Calculated properties

vdW-DF gives a V$_{Rb}^{0}$ center in RbMgBO$_{3}$ [P2$_{1}$3, cubic] (24 atoms per supercell) a M$_{tot}$ per cell of 1 Bohr magnetons and a maximum spin magnetic moment on a single atom of 0.106 Bohr magnetons.
HSE06 predicts that Fe2Pt2Pd5 [C2/m] has a net spin moment of 1.0 μ_B/atom.
PBEsol predicts that a V$_{Bi}^{0}$ center in a sheet of ZnBi$_{2}$F$_{12}$ (zinc bismuth fluoride) (30 atoms per supercell) (remark: doubtful) has an ionization potential (IP) of 9.7 eV.
HSE06 predicts that MnIn$_{2}$GeO$_{6}$ [R3, rhombohedral] has a theoretical ε(lowest unoccupied) − ε(highest occupied) of 1.802 eV and a maximum spin magnetic moment on a single atom of 4.341 Bohr magnetons.
r²SCAN gives Mg4NiCu2 [R-3m] a cell length a of 4.355 Å, a lattice constant c of 21.18 Å, a mass density of 4.052 g/cm3, an average distance from each atom to its closest neighbor of 2.618 Å and a shortest interatomic distance of 2.568 Å.
r²SCAN+rVV10 gives a neutral Zr vacancy (12-fold site) in Zr3Ni2Si4 [C2/m] (27-atom cell, from the pure elements) an E$_{form}$ of 4.3 eV.
PBEsol gives the (010) facet of Ni$_{4}$InSb (nickel indium antimonide) [Cmcm, orthorhombic] (8.7-Å-thick slab) a WF of 4.1 eV.
PBEsol gives a Hf$_{Zr}$ center in Zr$_{2}$MoB$_{6}$ (zirconium molybdenum boride) [P6/mmm, hexagonal] (1 out of 12) a substitution energy E$_{sub}$ of 0.0 eV.